Relaxed structures from a DFT study of a Ga vacancy near the interface of pseudomorphic Al0.25Ga0.75N on GaN(0001)

They can include metastable forms and reference structures, such as a clean host or a free molecule. Learned potentials proposed many of the starting structures, and made any amorphous part.

A periodic cell (Al20Ga139N160, charge +4, net moment 1 μB), relaxed in r2SCAN:
319
Lattice="12.7344 0 0 0 11.0283 0 0 0 25.7721" pbc="T T T"
N 3.19 1.836 0.67
N 6.36 1.826 0.732
N 9.55 1.824 0.687
N 12.72 1.838 0.715
N 1.586 4.574 0.732
N 4.772 4.575 0.726
N 7.953 4.582 0.718
N 11.142 4.575 0.726
N 3.185 7.323 0.708
N 6.363 7.342 0.672
N 9.547 7.344 0.717
N 12.725 7.321 0.663
N 4.784 10.112 0.721
N 7.957 10.103 0.721
N 11.122 10.112 0.721
N 1.59 10.088 0.776
Ga 1.592 0.951 1.236
Ga 12.681 9.143 1.247
Ga 4.765 0.922 1.333
Ga 7.959 0.914 1.33
Ga 11.135 0.922 1.332
Ga 3.183 3.662 1.332
Ga 6.369 3.665 1.337
Ga 9.541 3.659 1.325
Ga 12.727 3.667 1.344
Ga 1.583 6.417 1.308
Ga 4.789 6.413 1.316
Ga 7.95 6.422 1.319
Ga 11.13 6.412 1.316
Ga 3.229 9.148 1.261
Ga 6.375 9.171 1.316
Ga 9.535 9.176 1.328
N 1.589 0.896 3.267
N 4.731 0.924 3.346
N 7.957 0.917 3.31
N 11.175 0.923 3.345
N 0.008 3.638 3.342
N 3.167 3.635 3.335
N 6.363 3.661 3.306
N 9.546 3.658 3.298
N 1.586 6.421 3.287
N 4.774 6.409 3.294
N 7.953 6.422 3.293
N 11.139 6.408 3.294
N 3.207 9.155 3.292
N 6.36 9.178 3.294
N 9.548 9.18 3.301
N 12.7 9.151 3.283
Ga 1.585 10.064 3.409
Ga 0.052 1.809 3.928
Ga 3.123 1.809 3.934
Ga 6.358 1.834 3.928
Ga 9.552 1.834 3.932
Ga 1.589 4.593 3.92
Ga 4.776 4.569 3.911
Ga 7.956 4.584 3.918
Ga 11.132 4.569 3.911
Ga 3.186 7.312 3.89
Ga 6.367 7.336 3.912
Ga 9.543 7.335 3.908
Ga 12.724 7.312 3.893
Ga 4.786 10.104 3.895
Ga 7.954 10.104 3.902
Ga 11.124 10.104 3.894
N 6.3 1.82 5.896
N 9.611 1.82 5.898
N 4.753 4.548 5.879
N 11.157 4.548 5.879
N 1.589 4.637 5.883
N 7.956 4.575 5.883
N 3.179 7.33 5.862
N 6.358 7.345 5.88
N 9.553 7.345 5.878
N 12.733 7.331 5.864
N 4.764 10.124 5.865
N 7.955 10.121 5.869
N 11.148 10.124 5.864
N 0.346 1.773 6.06
N 2.831 1.775 6.061
Ga 7.955 0.923 6.528
Ga 6.366 3.662 6.536
Ga 9.545 3.662 6.536
Ga 4.809 6.376 6.526
Ga 7.956 6.415 6.525
Ga 11.101 6.376 6.526
Ga 1.589 6.45 6.549
Ga 6.414 9.179 6.526
Ga 9.497 9.178 6.525
Ga 4.729 0.892 6.578
Ga 11.184 0.892 6.577
Ga 0.035 3.748 6.566
Ga 3.142 3.749 6.565
Ga 3.499 8.996 6.626
Ga 12.412 8.996 6.625
N 1.588 1.327 6.668
N 1.589 1.084 8.095
N 4.767 0.937 8.485
N 7.955 0.935 8.468
N 11.146 0.937 8.485
N 3.179 3.731 8.482
N 6.362 3.694 8.478
N 9.549 3.694 8.476
N 12.732 3.73 8.484
N 7.956 6.449 8.468
N 1.589 6.462 8.479
N 4.769 6.458 8.465
N 11.142 6.457 8.465
N 3.187 9.215 8.455
N 6.36 9.209 8.464
N 9.552 9.209 8.466
N 12.725 9.215 8.453
Ga 1.588 10.126 9.025
Ga 3.219 1.908 9.089
Ga 6.38 1.865 9.137
Ga 9.532 1.866 9.134
Ga 12.693 1.907 9.091
Ga 4.793 4.625 9.146
Ga 7.957 4.615 9.134
Ga 11.116 4.625 9.146
Ga 6.372 7.367 9.131
Ga 9.539 7.366 9.133
Ga 7.955 10.131 9.135
Ga 1.59 4.631 9.161
Ga 3.181 7.337 9.16
Ga 12.731 7.338 9.158
Ga 4.806 10.143 9.16
Ga 11.108 10.142 9.16
N 0.013 1.852 11.015
N 3.164 1.855 11.01
N 1.587 10.163 10.959
N 6.362 1.853 11.068
N 9.549 1.856 11.063
N 1.591 4.624 11.08
N 4.769 4.617 11.074
N 7.958 4.614 11.07
N 11.138 4.617 11.074
N -0.001 7.378 11.069
N 3.178 7.375 11.074
N 6.363 7.37 11.062
N 9.549 7.367 11.067
N 4.777 10.129 11.071
N 7.954 10.127 11.067
N 11.14 10.129 11.071
Ga 1.59 0.946 11.711
Ga 4.769 0.944 11.72
Ga 7.957 0.936 11.733
Ga 11.14 0.944 11.72
Ga 3.18 3.696 11.726
Ga 6.367 3.695 11.723
Ga 9.544 3.693 11.734
Ga 12.731 3.698 11.714
Ga 7.954 6.449 11.732
Ga 1.587 6.457 11.747
Ga 4.78 6.455 11.739
Ga 11.135 6.455 11.739
Ga 0.002 9.22 11.71
Ga 3.175 9.222 11.698
Ga 6.37 9.2 11.737
Ga 9.541 9.202 11.726
N 1.62 0.951 13.646
N 12.731 3.686 13.64
N 0.006 9.176 13.648
N 3.17 9.212 13.625
N 4.735 0.955 13.658
N 7.986 0.951 13.672
N 11.114 0.955 13.658
N 3.179 3.65 13.662
N 6.363 3.691 13.65
N 9.548 3.655 13.673
N 1.558 6.466 13.677
N 4.801 6.468 13.675
N 7.925 6.466 13.672
N 11.172 6.468 13.674
N 6.362 9.169 13.673
N 9.549 9.205 13.651
Al 3.179 1.851 14.287
Ga 6.363 1.853 14.303
Al 9.549 1.853 14.288
Ga 12.732 1.852 14.303
Ga 1.588 4.606 14.304
Ga 4.772 4.608 14.305
Ga 7.955 4.609 14.308
Ga 11.14 4.608 14.305
Ga 3.18 7.373 14.304
Al 6.365 7.366 14.294
Ga 9.546 7.366 14.309
Al 12.732 7.371 14.289
Ga 1.589 10.127 14.304
Ga 4.768 10.125 14.297
Ga 7.956 10.124 14.309
Ga 11.142 10.125 14.298
N 3.178 1.846 16.17
N 9.55 1.846 16.172
N -0.001 1.882 16.245
N 6.362 1.882 16.247
N 1.558 4.587 16.247
N 4.801 4.587 16.248
N 11.172 4.587 16.248
N 3.18 7.402 16.246
N 6.364 7.362 16.177
N 12.732 7.367 16.172
N 1.619 10.103 16.245
N 4.738 10.101 16.242
N 11.111 10.101 16.243
N 7.925 4.586 16.25
N 9.548 7.397 16.252
N 7.986 10.101 16.25
Ga 1.595 0.932 16.864
Ga 4.764 0.931 16.861
Ga 7.962 0.932 16.86
Ga 11.133 0.931 16.861
Ga 3.179 3.677 16.861
Al 6.363 3.684 16.856
Ga 9.548 3.677 16.86
Al 12.731 3.685 16.856
Ga 1.582 6.448 16.859
Ga 4.777 6.447 16.861
Ga 7.949 6.445 16.863
Ga 11.147 6.447 16.861
Al 3.18 9.201 16.858
Ga 6.362 9.192 16.861
Al 9.548 9.2 16.856
Ga 12.731 9.194 16.863
N 6.363 3.68 18.744
N 12.731 3.679 18.745
N 3.179 9.196 18.747
N 9.548 9.196 18.745
N 1.621 0.941 18.817
N 4.738 0.942 18.814
N 7.988 0.943 18.813
N 11.107 0.942 18.815
N 3.179 3.641 18.814
N 9.547 3.642 18.813
N 1.556 6.457 18.814
N 4.803 6.457 18.814
N 7.923 6.456 18.815
N 11.173 6.457 18.814
N 6.362 9.158 18.814
N 12.732 9.157 18.816
Al 3.18 1.841 19.418
Ga 6.364 1.849 19.415
Al 9.547 1.842 19.414
Ga 12.731 1.848 19.418
Ga 1.583 4.595 19.413
Ga 4.778 4.595 19.415
Ga 7.95 4.595 19.416
Ga 11.144 4.595 19.415
Ga 3.18 7.363 19.417
Al 6.364 7.356 19.414
Ga 9.547 7.363 19.415
Al 12.731 7.356 19.417
Ga 1.594 10.11 19.421
Ga 4.766 10.11 19.418
Ga 7.961 10.111 19.415
Ga 11.133 10.11 19.418
N 3.179 1.836 21.314
N 9.546 1.837 21.308
N 6.364 7.351 21.308
N 12.73 7.352 21.313
N 6.364 1.875 21.378
N 12.732 1.874 21.384
N 1.555 4.574 21.376
N 4.805 4.574 21.378
N 7.922 4.574 21.379
N 11.171 4.574 21.377
N 3.18 7.389 21.383
N 9.547 7.389 21.377
N 1.621 10.089 21.389
N 4.738 10.089 21.383
N 7.988 10.091 21.378
N 11.107 10.089 21.383
Ga 1.594 0.921 21.973
Ga 4.769 0.922 21.966
Ga 7.961 0.922 21.971
Ga 11.129 0.922 21.966
Ga 3.18 3.67 21.966
Al 6.364 3.673 21.973
Ga 9.546 3.667 21.971
Al 12.73 3.676 21.97
Ga 1.582 6.432 21.965
Ga 4.781 6.433 21.966
Ga 7.949 6.434 21.967
Ga 11.141 6.432 21.966
Al 3.181 9.188 21.976
Ga 6.365 9.181 21.967
Al 9.545 9.188 21.97
Ga 12.729 9.181 21.972
N 4.74 0.935 23.938
N 7.989 0.935 23.943
N 11.1 0.935 23.938
N 3.179 3.632 23.938
N 9.547 3.628 23.942
N 6.363 3.668 23.879
N 12.73 3.673 23.875
N 1.553 6.44 23.939
N 4.81 6.442 23.937
N 7.92 6.446 23.937
N 11.169 6.442 23.936
N 6.365 9.144 23.939
N 3.181 9.184 23.891
N 9.544 9.184 23.875
N 1.622 0.931 23.958
N 12.728 9.144 23.956
Al 3.189 1.838 24.52
Ga 6.365 1.836 24.526
Al 9.544 1.832 24.538
Ga 12.719 1.842 24.506
Ga 1.585 4.581 24.521
Ga 4.777 4.583 24.521
Ga 7.952 4.587 24.52
Ga 11.139 4.584 24.521
Ga 3.184 7.335 24.503
Al 6.366 7.344 24.529
Ga 9.544 7.347 24.516
Al 12.726 7.332 24.518
Ga 1.59 10.097 24.514
Ga 4.78 10.109 24.51
Ga 7.958 10.104 24.52
Ga 11.123 10.108 24.51

A periodic cell (Al20Ga139N160, charge +4, net moment 1 μB), relaxed in r2SCAN:
319
Lattice="12.7344 0 0 0 11.0283 0 0 0 25.7721" pbc="T T T"
N 3.182 1.849 0.67
N 6.342 1.846 0.726
N 9.514 1.853 0.664
N 1.595 4.611 0.725
N 4.755 4.596 0.731
N 7.936 4.6 0.713
N 11.116 4.62 0.711
N 3.177 7.368 0.732
N 6.351 7.355 0.673
N 9.534 7.361 0.715
N 12.727 7.369 0.684
N 1.588 10.104 0.715
N 4.76 10.117 0.734
N 7.946 10.115 0.716
N 11.132 10.097 0.72
N 12.712 1.854 0.778
Ga 1.616 0.91 1.238
Ga 11.07 0.905 1.248
Ga 4.758 0.926 1.333
Ga 7.931 0.924 1.316
Ga 3.176 3.669 1.333
Ga 6.35 3.684 1.335
Ga 9.524 3.687 1.309
Ga 12.716 3.744 1.265
Ga 4.771 6.439 1.328
Ga 7.937 6.44 1.316
Ga 1.583 6.457 1.323
Ga 11.131 6.463 1.317
Ga -0.001 9.196 1.328
Ga 3.178 9.197 1.346
Ga 6.357 9.184 1.319
Ga 9.527 9.19 1.326
N 1.565 0.934 3.268
N 4.724 0.925 3.334
N 7.927 0.927 3.295
N 11.085 0.919 3.284
N 3.154 3.638 3.346
N 6.343 3.681 3.305
N 9.533 3.69 3.288
N 12.711 3.722 3.298
N 1.58 6.446 3.303
N 4.755 6.428 3.306
N 7.945 6.438 3.288
N 11.145 6.466 3.298
N 0.021 9.231 3.342
N 3.157 9.219 3.344
N 6.357 9.184 3.293
N 9.542 9.202 3.298
Ga 12.687 1.863 3.412
Ga 3.124 1.802 3.934
Ga 6.335 1.849 3.911
Ga 9.501 1.863 3.892
Ga 1.587 4.615 3.9
Ga 4.754 4.588 3.927
Ga 7.932 4.606 3.913
Ga 11.102 4.631 3.89
Ga 6.355 7.346 3.92
Ga 0.002 7.378 3.925
Ga 3.177 7.362 3.914
Ga 9.53 7.36 3.9
Ga 4.785 10.104 3.921
Ga 7.943 10.113 3.909
Ga 11.127 10.108 3.894
Ga 1.598 10.175 3.926
N 6.307 1.841 5.878
N 9.514 1.87 5.863
N 4.704 4.53 5.895
N 1.587 4.605 5.872
N 7.934 4.587 5.878
N 11.112 4.636 5.864
N 6.354 7.322 5.882
N 0.035 7.446 5.897
N 3.183 7.385 5.881
N 9.536 7.355 5.867
N 4.816 10.088 5.882
N 7.963 10.114 5.878
N 11.16 10.124 5.865
N 2.943 1.57 6.063
N 1.712 10.446 6.061
Ga 7.883 0.914 6.524
Ga 6.342 3.675 6.535
Ga 9.516 3.706 6.539
Ga 4.766 6.404 6.529
Ga 7.945 6.418 6.527
Ga 1.616 6.505 6.54
Ga 11.132 6.527 6.527
Ga 6.395 9.151 6.531
Ga 9.515 9.158 6.527
Ga 4.811 0.844 6.566
Ga 10.8 0.758 6.62
Ga 3.118 3.644 6.58
Ga 12.708 4.062 6.627
Ga 3.283 9.185 6.567
Ga 0.013 9.282 6.577
N 1.938 0.717 6.668
N 1.728 0.838 8.097
N 11.155 0.91 8.449
N 4.818 0.891 8.482
N 7.98 0.914 8.464
N 0.014 3.676 8.454
N 3.186 3.66 8.487
N 6.375 3.666 8.477
N 9.558 3.677 8.471
N 1.603 6.423 8.473
N 4.786 6.415 8.47
N 7.973 6.427 8.47
N 11.16 6.432 8.464
N 0.02 9.194 8.485
N 3.229 9.164 8.484
N 6.393 9.175 8.473
N 9.573 9.189 8.467
Ga 0.008 1.834 9.023
Ga 3.26 1.834 9.091
Ga 6.399 1.839 9.145
Ga 4.799 4.591 9.139
Ga 7.957 4.6 9.137
Ga 0.013 7.338 9.139
Ga 3.211 7.321 9.147
Ga 6.382 7.338 9.132
Ga 9.553 7.345 9.136
Ga 1.636 10.047 9.094
Ga 7.973 10.101 9.136
Ga 9.534 1.862 9.151
Ga 1.629 4.604 9.162
Ga 11.112 4.609 9.153
Ga 4.822 10.085 9.157
Ga 11.155 10.076 9.159
N 0.042 1.814 10.957
N 3.186 1.818 11.011
N 1.61 10.12 11.017
N 6.383 1.829 11.073
N 9.57 1.834 11.064
N 1.605 4.591 11.072
N 4.782 4.585 11.07
N 7.973 4.59 11.07
N 11.155 4.589 11.068
N 0.015 7.35 11.063
N 3.194 7.341 11.074
N 6.378 7.342 11.065
N 9.565 7.343 11.069
N 4.798 10.1 11.078
N 7.973 10.104 11.069
N 11.159 10.106 11.07
Ga 1.612 0.911 11.711
Ga 4.79 0.909 11.724
Ga 7.973 0.909 11.738
Ga 11.165 0.916 11.707
Ga 0.015 3.66 11.696
Ga 3.198 3.661 11.722
Ga 6.38 3.671 11.725
Ga 9.557 3.673 11.739
Ga 1.602 6.433 11.74
Ga 4.791 6.425 11.737
Ga 7.968 6.428 11.734
Ga 11.157 6.434 11.737
Ga 0.02 9.187 11.721
Ga 3.202 9.184 11.713
Ga 6.387 9.175 11.738
Ga 9.559 9.181 11.726
N 1.63 0.933 13.646
N 11.13 0.938 13.647
N 0.008 3.66 13.623
N 3.188 9.188 13.639
N 4.749 0.934 13.662
N 8.001 0.932 13.674
N 3.191 3.629 13.659
N 9.56 3.637 13.672
N 6.376 3.672 13.652
N 1.568 6.444 13.674
N 4.814 6.446 13.675
N 7.938 6.447 13.674
N 11.184 6.446 13.672
N 6.377 9.15 13.676
N 0.015 9.153 13.658
N 9.562 9.187 13.651
Ga 0.011 1.833 14.303
Al 3.191 1.832 14.287
Ga 6.375 1.835 14.305
Al 9.563 1.834 14.286
Ga 1.598 4.584 14.297
Ga 4.782 4.589 14.305
Ga 7.966 4.592 14.309
Ga 11.155 4.588 14.301
Al 0.009 7.35 14.29
Ga 3.192 7.349 14.306
Al 6.376 7.347 14.294
Ga 9.559 7.348 14.309
Ga 1.602 10.107 14.303
Ga 4.782 10.105 14.302
Ga 7.969 10.104 14.31
Ga 11.155 10.108 14.298
N 3.185 1.834 16.17
N 9.559 1.835 16.171
N 0.006 1.871 16.244
N 6.371 1.87 16.248
N 1.563 4.573 16.242
N 4.807 4.574 16.248
N 11.181 4.574 16.245
N 6.372 7.349 16.177
N 0.005 7.353 16.173
N 3.187 7.387 16.248
N 1.627 10.092 16.245
N 4.747 10.089 16.245
N 11.118 10.092 16.242
N 7.933 4.574 16.252
N 9.556 7.386 16.251
N 7.995 10.089 16.251
Ga 1.602 0.921 16.864
Ga 4.772 0.92 16.861
Ga 7.971 0.922 16.861
Ga 11.142 0.921 16.863
Al 0.004 3.674 16.857
Ga 3.185 3.665 16.861
Al 6.37 3.674 16.856
Ga 9.557 3.666 16.861
Ga 1.589 6.434 16.859
Ga 4.785 6.435 16.861
Ga 7.956 6.435 16.864
Ga 11.154 6.435 16.86
Ga 0.004 9.183 16.861
Al 3.187 9.189 16.856
Ga 6.37 9.181 16.861
Al 9.556 9.189 16.856
N 0 3.675 18.747
N 6.366 3.676 18.744
N 3.182 9.191 18.745
N 9.552 9.192 18.745
N 1.623 0.939 18.817
N 4.74 0.939 18.814
N 7.992 0.939 18.814
N 11.111 0.939 18.816
N 3.181 3.638 18.815
N 9.552 3.638 18.815
N 1.559 6.451 18.812
N 4.807 6.452 18.814
N 7.926 6.453 18.815
N 11.176 6.452 18.814
N 0 9.154 18.815
N 6.366 9.153 18.813
Ga -0.001 1.846 19.421
Al 3.182 1.839 19.418
Ga 6.366 1.846 19.414
Al 9.55 1.839 19.416
Ga 1.585 4.593 19.418
Ga 4.78 4.593 19.415
Ga 7.951 4.592 19.414
Ga 11.148 4.593 19.417
Al 0 7.352 19.413
Ga 3.183 7.359 19.415
Al 6.365 7.353 19.415
Ga 9.55 7.359 19.414
Ga 1.597 10.107 19.418
Ga 4.769 10.106 19.415
Ga 7.963 10.107 19.414
Ga 11.136 10.107 19.417
N 3.177 1.84 21.314
N 9.546 1.84 21.312
N 6.361 7.355 21.309
N 12.731 7.355 21.308
N 6.36 1.879 21.377
N 12.729 1.88 21.389
N 1.553 4.58 21.384
N 4.802 4.58 21.378
N 7.919 4.579 21.377
N 11.171 4.58 21.383
N 3.179 7.393 21.379
N 9.546 7.393 21.377
N 1.621 10.095 21.384
N 4.738 10.093 21.378
N 7.985 10.093 21.377
N 11.105 10.095 21.383
Ga 1.592 0.926 21.973
Ga 4.766 0.923 21.967
Ga 7.955 0.924 21.966
Ga 11.13 0.925 21.972
Ga 3.18 3.674 21.966
Al 6.359 3.679 21.972
Ga 9.542 3.674 21.964
Al 12.729 3.681 21.977
Ga 1.582 6.442 21.97
Ga 4.776 6.439 21.97
Ga 7.946 6.44 21.966
Ga 11.143 6.444 21.966
Al 3.182 9.192 21.971
Ga 6.361 9.185 21.97
Al 9.543 9.193 21.969
Ga 12.729 9.185 21.965
N 4.731 0.941 23.938
N 7.977 0.944 23.936
N 3.176 3.642 23.938
N 9.537 3.644 23.935
N 6.353 3.68 23.877
N 12.726 3.684 23.892
N 1.551 6.462 23.945
N 4.799 6.456 23.942
N 7.913 6.458 23.936
N 11.169 6.465 23.938
N 3.179 9.194 23.877
N 6.355 9.155 23.941
N 9.539 9.196 23.873
N 12.727 9.153 23.937
N 1.614 0.945 23.958
N 11.097 0.944 23.956
Al 3.183 1.848 24.521
Ga 6.353 1.846 24.52
Al 9.527 1.848 24.518
Ga 12.72 1.849 24.515
Ga 1.592 4.606 24.512
Ga 4.769 4.599 24.524
Ga 7.939 4.601 24.515
Ga 11.124 4.609 24.504
Ga 3.18 7.363 24.525
Al 6.356 7.356 24.532
Ga 9.537 7.361 24.515
Al 12.726 7.359 24.534
Ga 1.589 10.101 24.506
Ga 4.765 10.113 24.525
Ga 7.949 10.113 24.516
Ga 11.13 10.1 24.508

A periodic cell (Al20Ga139N160, charge +3), relaxed in r2SCAN:
319
Lattice="12.7344 0 0 0 11.0283 0 0 0 25.7721" pbc="T T T"
N 9.571 1.844 0.682
N -0.001 1.851 0.715
N 3.197 1.851 0.708
N 6.393 1.854 0.713
N 1.582 4.61 0.727
N 4.795 4.618 0.714
N 7.972 4.601 0.715
N 11.16 4.598 0.731
N 0.002 7.37 0.686
N 3.185 7.373 0.73
N 6.377 7.36 0.671
N 9.561 7.359 0.719
N 1.594 10.109 0.715
N 4.775 10.103 0.722
N 7.969 10.116 0.717
N 11.15 10.119 0.736
Ga 1.574 0.914 1.26
Ga 4.821 0.912 1.263
Ga 7.989 0.926 1.324
Ga 11.15 0.929 1.347
Ga 3.193 3.727 1.265
Ga 6.386 3.693 1.328
Ga 9.562 3.679 1.331
Ga 7.965 6.442 1.323
Ga 11.153 6.441 1.335
Ga 1.585 6.457 1.33
Ga 4.787 6.463 1.324
Ga 0.004 9.196 1.347
Ga 6.383 9.187 1.32
Ga 9.557 9.192 1.339
Ga 0.002 3.673 1.356
Ga 3.176 9.205 1.352
N 1.615 0.936 3.273
N 4.815 0.925 3.293
N 7.989 0.928 3.298
N 11.189 0.93 3.337
N 0.023 3.644 3.348
N 3.2 3.715 3.296
N 6.379 3.693 3.298
N 9.569 3.68 3.3
N 1.593 6.449 3.303
N 7.963 6.44 3.291
N 11.161 6.433 3.308
N 4.771 6.464 3.3
N 0.026 9.223 3.338
N 3.158 9.233 3.345
N 6.371 9.201 3.292
N 9.556 9.19 3.303
Ga 3.215 1.861 3.5
Ga 9.583 1.848 3.928
Ga 6.411 1.862 3.898
Ga 1.588 4.619 3.907
Ga 4.806 4.631 3.899
Ga 7.983 4.606 3.92
Ga 11.159 4.591 3.934
Ga 9.559 7.348 3.924
Ga 0.002 7.373 3.931
Ga 3.175 7.381 3.928
Ga 6.381 7.362 3.911
Ga 4.785 10.106 3.902
Ga 7.969 10.114 3.918
Ga 11.135 10.109 3.935
Ga 0.058 1.809 3.974
Ga 1.584 10.18 3.973
N 9.614 1.837 5.889
N 6.394 1.866 5.866
N 11.208 4.536 5.897
N 1.589 4.61 5.872
N 4.793 4.629 5.868
N 7.978 4.585 5.881
N 9.557 7.321 5.884
N 3.145 7.444 5.896
N 6.374 7.354 5.873
N 12.732 7.401 5.89
N 4.758 10.121 5.867
N 7.947 10.113 5.882
N 11.092 10.087 5.887
N 0.215 1.604 6.044
N 1.482 10.415 6.041
Ga 8.033 0.913 6.529
Ga 6.392 3.702 6.54
Ga 9.575 3.673 6.535
Ga 7.967 6.418 6.529
Ga 11.154 6.412 6.53
Ga 1.56 6.504 6.539
Ga 4.771 6.524 6.529
Ga 6.391 9.161 6.529
Ga 9.524 9.155 6.533
Ga 5.083 0.767 6.618
N 1.463 0.851 6.572
Ga 11.153 0.851 6.566
Ga 0.062 3.615 6.564
Ga 3.193 4.032 6.623
Ga 12.663 9.23 6.565
Ga 3.141 9.298 6.562
N 1.488 0.864 8.154
N 4.754 0.913 8.452
N 7.928 0.914 8.468
N 11.091 0.89 8.49
N 3.164 3.672 8.455
N 6.352 3.677 8.475
N 9.535 3.665 8.477
N 12.725 3.656 8.483
N 1.572 6.423 8.474
N 4.748 6.431 8.466
N 7.937 6.426 8.473
N 11.124 6.413 8.473
N 3.153 9.196 8.481
N 6.336 9.188 8.468
N 9.514 9.173 8.479
N 12.68 9.164 8.489
Ga 3.118 1.807 8.996
Ga 9.518 1.835 9.137
Ga 12.675 1.813 9.073
Ga 6.367 1.856 9.147
Ga 4.786 4.602 9.146
Ga 7.955 4.597 9.133
Ga 11.117 4.585 9.13
Ga 3.159 7.345 9.132
Ga 6.354 7.345 9.13
Ga 9.53 7.336 9.13
Ga 12.7 7.331 9.138
Ga 1.533 10.079 9.073
Ga 4.751 10.079 9.148
Ga 7.934 10.101 9.133
Ga 1.55 4.599 9.15
Ga 11.093 10.085 9.151
N 3.135 1.816 10.951
N 12.723 1.815 11.015
N 1.562 10.12 11.014
N 6.34 1.831 11.068
N 9.526 1.831 11.069
N 1.576 4.59 11.068
N 4.75 4.588 11.067
N 7.942 4.589 11.071
N 11.124 4.585 11.068
N 3.161 7.347 11.065
N 6.345 7.346 11.064
N 9.532 7.338 11.072
N 12.716 7.342 11.069
N 4.755 10.105 11.066
N 7.932 10.104 11.07
N 11.116 10.098 11.08
Ga 1.569 0.912 11.703
Ga 4.736 0.919 11.696
Ga 7.938 0.91 11.731
Ga 11.12 0.91 11.714
Ga 3.16 3.651 11.695
Ga 6.351 3.674 11.72
Ga 9.531 3.668 11.729
Ga 12.713 3.658 11.699
Ga 1.571 6.43 11.73
Ga 4.754 6.433 11.729
Ga 7.939 6.427 11.728
Ga 11.124 6.424 11.729
Ga 3.152 9.19 11.699
Ga 6.348 9.181 11.73
Ga 9.524 9.177 11.721
Ga 12.711 9.183 11.714
N 1.607 0.933 13.646
N 4.717 0.937 13.643
N 3.167 3.625 13.643
N 6.349 3.672 13.648
N 12.718 3.664 13.633
N 3.16 9.188 13.632
N 7.97 0.932 13.672
N 11.098 0.934 13.66
N 9.534 3.637 13.672
N 1.546 6.443 13.67
N 4.787 6.446 13.67
N 7.91 6.447 13.673
N 11.158 6.445 13.673
N 6.346 9.151 13.671
N 9.531 9.185 13.652
N 12.722 9.151 13.66
Al 3.164 1.832 14.279
Ga 6.345 1.833 14.294
Al 9.535 1.834 14.284
Ga 12.719 1.832 14.295
Ga 1.576 4.584 14.289
Ga 4.755 4.587 14.293
Ga 7.943 4.591 14.303
Ga 11.129 4.588 14.298
Al 6.35 7.347 14.288
Ga 9.534 7.346 14.303
Al 12.719 7.348 14.283
Ga 3.166 7.351 14.297
Ga 1.574 10.107 14.295
Ga 4.753 10.108 14.289
Ga 7.941 10.104 14.304
Ga 11.127 10.105 14.294
N 3.17 1.836 16.165
N 9.539 1.835 16.171
N 6.351 1.871 16.242
N 12.724 1.871 16.242
N 1.55 4.573 16.238
N 4.79 4.574 16.242
N 7.915 4.574 16.249
N 11.164 4.574 16.245
N 3.171 7.389 16.244
N 6.354 7.35 16.174
N 9.539 7.385 16.249
N 12.723 7.352 16.17
N 1.61 10.092 16.242
N 4.73 10.092 16.238
N 7.976 10.089 16.249
N 11.101 10.089 16.243
Ga 1.587 0.921 16.858
Ga 4.755 0.921 16.856
Ga 7.952 0.922 16.856
Ga 11.125 0.92 16.855
Ga 3.171 3.666 16.856
Al 6.353 3.674 16.851
Ga 9.54 3.666 16.856
Al 12.724 3.673 16.851
Ga 1.574 6.434 16.853
Ga 4.769 6.435 16.855
Ga 7.941 6.435 16.859
Ga 11.139 6.435 16.856
Al 3.171 9.191 16.851
Ga 6.353 9.182 16.856
Al 9.54 9.188 16.852
Ga 12.723 9.182 16.856
N 6.358 3.676 18.742
N 12.729 3.676 18.742
N 3.176 9.192 18.742
N 9.544 9.191 18.742
N 1.619 0.939 18.813
N 4.734 0.939 18.812
N 7.984 0.94 18.811
N 11.104 0.939 18.811
N 3.176 3.638 18.812
N 9.544 3.639 18.81
N 1.552 6.452 18.809
N 4.8 6.452 18.811
N 7.919 6.453 18.813
N 11.169 6.453 18.811
N 6.358 9.154 18.811
N 12.728 9.153 18.811
Al 3.177 1.84 19.416
Ga 6.36 1.845 19.414
Al 9.545 1.84 19.412
Ga 12.728 1.846 19.415
Ga 1.58 4.593 19.415
Ga 4.774 4.593 19.415
Ga 7.947 4.593 19.413
Ga 11.142 4.593 19.413
Ga 3.176 7.36 19.412
Al 6.36 7.354 19.412
Ga 9.545 7.36 19.414
Al 12.728 7.353 19.412
Ga 1.59 10.108 19.415
Ga 4.762 10.108 19.415
Ga 7.958 10.107 19.413
Ga 11.13 10.107 19.413
N 3.182 1.843 21.313
N 9.551 1.842 21.305
N 6.365 7.356 21.306
N 12.732 7.356 21.307
N -0.001 1.879 21.38
N 6.365 1.879 21.379
N 1.558 4.581 21.38
N 4.805 4.58 21.38
N 7.926 4.579 21.375
N 11.174 4.58 21.376
N 3.18 7.394 21.375
N 9.55 7.394 21.377
N 1.621 10.095 21.38
N 4.74 10.095 21.379
N 7.991 10.094 21.376
N 11.108 10.094 21.375
Ga 1.596 0.927 21.973
Ga 4.769 0.926 21.973
Ga 7.967 0.926 21.968
Ga 11.134 0.924 21.969
Ga 3.181 3.675 21.973
Al 6.368 3.681 21.969
Ga 9.551 3.672 21.971
Al 12.731 3.681 21.971
Ga 1.583 6.443 21.972
Ga 4.779 6.444 21.967
Ga 7.953 6.441 21.968
Ga 11.147 6.44 21.972
Al 3.181 9.194 21.97
Ga 6.367 9.187 21.968
Al 9.551 9.194 21.974
Ga 12.729 9.186 21.97
N 8.003 0.945 23.937
N 11.111 0.942 23.937
N 9.558 3.641 23.94
N 0.001 3.683 23.874
N 6.373 3.685 23.872
N 1.558 6.463 23.944
N 4.811 6.466 23.937
N 7.928 6.46 23.935
N 11.181 6.458 23.942
N 3.184 9.195 23.873
N 6.371 9.157 23.937
N 9.556 9.197 23.877
N 12.733 9.156 23.939
N 1.631 0.946 23.951
N 4.745 0.945 23.951
N 3.185 3.646 23.952
Al 3.189 1.847 24.534
Al 9.56 1.844 24.538
Ga 6.383 1.852 24.51
Ga 12.729 1.851 24.513
Ga 1.582 4.605 24.519
Ga 4.79 4.608 24.511
Ga 7.966 4.601 24.52
Ga 11.15 4.6 24.53
Ga 3.185 7.365 24.527
Al 6.374 7.359 24.532
Ga 9.555 7.361 24.524
Al 12.733 7.362 24.542
Ga 1.594 10.105 24.513
Ga 4.775 10.104 24.515
Ga 7.968 10.114 24.521
Ga 11.142 10.114 24.532
